First-principles data

Task: estimate the DFT-PBEsol result for a 3-atom rhenium cluster supported on hydroxylated α-Al$_{2}$O$_{3}$(0001) bearing 15.3 bridging OH per square nanometre (most stable cluster geometry obtained, surface reaction not included) (remark: the same calculation in r2SCAN+rVV10 missed its lab check; may include a change of the surface itself).
Answer: energy to detach one atom as an isolated adatom 4.99 eV

Q: What does DFT-PBEsol give for Mg_4/InP(110) (clean surface) (most stable cluster geometry obtained, surface reaction not included) (remark: the same calculation in r2SCAN+rVV10 missed its lab check; may include a change of the surface itself; the intact adatom is only metastable; a much lower form may have been missed; rests on an intact structure that is metastable against reacting with the surface; the flat form isn't level)?
A: The energy to detach one atom as an isolated adatom is -0.78 eV.

Q: What does rev-vdW-DF2 give for a 5-atom Nb cluster on β-Si$_{3}$N$_{4}$(10$\bar{1}$0) with 4.5 NH$_{2}$ and 4.5 NH per nm² (most stable cluster geometry obtained, surface reaction not included) (remark: the same calculation in r2SCAN+rVV10 missed its lab check; may include a change of the surface itself; rests on an intact structure that is metastable against reacting with the surface)?
A: The energy to detach one atom as an isolated adatom is 4.27 eV.

Task: estimate the DFT-PBEsol result for a 3-atom Pd cluster adsorbed on Si(111) whose top Si atoms each carry one CH$_{3}$ (most stable cluster geometry obtained, surface reaction not included) (remark: the same calculation in r2SCAN+rVV10 missed its lab check; may include a change of the surface itself; an atom lies within the surface; includes the cost of raising sunken adatoms to the surface; includes a change of depth between the clusters; rests on an intact structure that is metastable against reacting with the surface).
Answer: energy to detach one atom as an isolated adatom -5.35 eV

Task: estimate the r2SCAN+rVV10 result for 3-atom Fe cluster supported on α-cristobalite SiO$_{2}$(101) with a single-silanol density of 4.9 nm⁻² (most stable cluster geometry obtained, surface reaction not included) (remark: this method missed its lab check; may include a change of the surface itself; rests on an intact structure that is metastable against reacting with the surface).
Answer: energy to detach one atom as an isolated adatom 1.99 eV

Task: estimate the RPBE result for Zn_5/RuAl(110) (clean surface) (most stable cluster geometry obtained, surface reaction not included) (remark: the same calculation in r2SCAN+rVV10 missed its lab check; a larger cell may hold a lower, longer shape).
Answer: energy to detach one atom as an isolated adatom 0.26 eV

Q: What does DFT-PBEsol give for a 4-atom Mg cluster on Cu(100) (lowest form found, unreacted with the surface) (remark: the same calculation in r2SCAN+rVV10 missed its lab check; the program warned about an electronic state)?
A: The energy to detach one atom as an isolated adatom is 0.14 eV.

Q: What does r2SCAN+rVV10 give for adsorbed Sn cluster of size n = 5 on an isolated MoS$_{2}$ monolayer with a 1/16 fraction of S vacancies in its top S plane (most stable cluster geometry obtained, surface reaction not included) (remark: this method missed its lab check; each separated part has a vacancy of its own; the program warned about an electronic state)?
A: The energy to detach one atom as an isolated adatom is 0.25 eV.

Task: estimate the r2SCAN+rVV10 result for a 6-atom In cluster on monolayer MoSe2 (lowest form found, unreacted with the surface) (remark: this method missed its lab check; a larger cell may hold a lower, longer shape; the program warned about an electronic state).
Answer: energy to detach one atom as an isolated adatom 0.98 eV